A neutral Pd-on-Hg antisite in Pd2SbHg (space group Fm-3m) (32-atom cell) was studied in LDA, where its average outward movement of the atoms coordinating the defect site equals -0.042 angstrom and its maximum atomic displacement in the host lattice equals 0.090 angstrom.
The neutral P vacancy (site 5 of 6) in trigonal In3Ga2AlP6 (space group P3m1, no. 156) (36-site supercell) was studied in r2SCAN, where its average outward movement of the atoms coordinating the defect site equals -0.269 angstrom and its maximum atomic displacement in the host lattice equals 0.317 angstrom.
A neutral Zn-on-Mg antisite (site 2 of 2) in rhombohedral ordered Mg0.8Zn0.2O (space group R-3m, no. 166) (40-site supercell) was studied in r2SCAN, where its average outward movement of the atoms coordinating the defect site equals 0.028 angstrom and its maximum atomic displacement in the host lattice equals 0.028 angstrom.
The neutral C vacancy in rhombohedral WTiCAl (space group R3m, no. 160) (28-site supercell) was studied in PBE, where its average outward movement of the atoms coordinating the defect site equals -0.038 angstrom and its maximum atomic displacement in the host lattice equals 0.073 angstrom.
A neutral Ga vacancy (site 1 of 4) in InGa2N3 (space group Cm) (24-atom cell) was studied in PBEsol, where its average outward movement of the atoms coordinating the defect site equals 0.210 angstrom and its maximum atomic displacement in the host lattice equals 0.234 angstrom.
Within PBE, a neutral Ge-on-Si antisite (6-fold site) in rhombohedral ordered Ge0.5Si2.5N4 (space group R-3m, no. 166) (28-site supercell) is found to have an average outward movement of the atoms coordinating the defect site of 0.061 angstrom and a maximum atomic displacement in the host lattice of 0.067 angstrom.
The neutral Al vacancy in tetragonal Ni6AlBi (space group P4/mmm, no. 123) (32-site supercell) was studied in PBEsol, where its average outward movement of the atoms coordinating the defect site equals -0.048 angstrom and its maximum atomic displacement in the host lattice equals 0.097 angstrom.
Within PBE, a neutral Ru-on-Ta antisite in orthorhombic ScTaRu2Si2 (space group Pmn2_1, no. 31) (24-site supercell) is found to have an average outward movement of the atoms coordinating the defect site of -0.027 angstrom and a maximum atomic displacement in the host lattice of 0.215 angstrom.
Within r2SCAN, a neutral W-on-Ti antisite in rhombohedral TiW2B6 (space group R-3m, no. 166) (36-site supercell) is found to have an average outward movement of the atoms coordinating the defect site of 0.015 angstrom and a maximum atomic displacement in the host lattice of 0.018 angstrom.
The neutral Sb vacancy (site 1 of 2) in monoclinic In5P2AsSb2 (space group Cm, no. 8) (30-site supercell) was studied in r2SCAN, where its average outward movement of the atoms coordinating the defect site equals -0.338 angstrom and its maximum atomic displacement in the host lattice equals 0.608 angstrom.
Within PBE, the neutral N vacancy (3-fold site) in orthorhombic Si2CN4 (space group Aea2, no. 41) (28-site supercell) is found to have an average outward movement of the atoms coordinating the defect site of -0.065 angstrom and a maximum atomic displacement in the host lattice of 0.499 angstrom.
A neutral P-on-Ga antisite (site 2 of 2) in monoclinic Ga2Al2BP5 (space group Cm, no. 8) (30-site supercell) was studied in PBE, where its average outward movement of the atoms coordinating the defect site equals 0.026 angstrom and its maximum atomic displacement in the host lattice equals 0.217 angstrom.
The neutral S vacancy in trigonal GeSSe (space group P-3m1, no. 164) (54-site supercell) was studied in r²SCAN+D3(BJ), where its average outward movement of the atoms coordinating the defect site equals 0.270 angstrom and its maximum atomic displacement in the host lattice equals 0.272 angstrom.
A neutral Au-on-Zn antisite in cubic AuLiZn2 (space group Fm-3m, no. 225) (32-site supercell) was studied in PBE, where its average outward movement of the atoms coordinating the defect site equals 0.043 angstrom and its maximum atomic displacement in the host lattice equals 0.100 angstrom.
Within PBE+D3(BJ), the neutral Se vacancy (site 2 of 2) in trigonal SnSSe (space group P3m1, no. 156) (24-site supercell) is found to have an average outward movement of the atoms coordinating the defect site of 0.000 angstrom and a maximum atomic displacement in the host lattice of 0.645 angstrom.
The neutral As vacancy in orthorhombic ordered NbAs0.5P0.5 (space group Imm2, no. 44) (36-atom supercell at -0.75% (001) epitaxial strain, {001} in tetragonal indexing) was studied in PBEsol, where its average outward movement of the atoms coordinating the defect site equals -0.021 angstrom and its maximum atomic displacement in the host lattice equals 0.041 angstrom.